First-principles data

Compound; Space group; Theory; Result
MnNi6Al; No. 123; r2SCAN meta-GGA; "average Mn Bader charge 0.69 e; average Ni Bader charge -0.46 e; average Al Bader charge 2.04 e"
La3AsS2; No. 71; r2SCAN+rVV10; "shortest La–S bond length 2.98 Å; shortest La–As bond length 2.99 Å"